Calculated properties

Pd5HgP (P4/mmm) | r²SCAN | mean Bader charge (Pd): -0.04 e | mean Bader charge (Hg): 0.12 e | mean Bader charge (P): 0.10 e
YBiNi2O6 (R3) | HSE06 | sizes of the largest moments within atomic spheres (Ni): 1.69 μB
CoTcO5 (C2/c) | r²SCAN+U | mean electron mass: 1.50 m_e
MnGa2Br6Cl2 (C2/m) | r²SCAN+U+rVV10 | hole mass (along b): 1.9 m_e | hole mass (at 18° from [10−1]): 5.2 m_e
Ti3Ir2In3 (P-62m) | r²SCAN | mean Bader basin volume (Ti): 10.4 Å³ | mean Bader basin volume (Ir): 23.2 Å³ | mean Bader basin volume (In): 21.2 Å³
VPd3Au2 (Cmmm) | r²SCAN | net moment: 0.00 μB/atom
EuAu2Al2 (P4/nmm) | r²SCAN (remark: metallic, and in good metals electrons carry most of the heat) | electronic thermal conductivity by Wiedemann Franz at 300 K (PBEsol): 25 W/(m K) | bulk over shear modulus: 2.81 | longitudinal sound speed: 3.68 km/s | transverse sound speed: 1.81 km/s | mean sound speed: 2.03 km/s | Debye temperature: 220 K | minimum lattice thermal conductivity: 0.54 W/(m K)
Ti3Cu4Zn (P4/mmm) | r²SCAN | nearest neighbours (Cu–Zn): 2.56 Å | nearest neighbours (Ti–Cu): 2.56 Å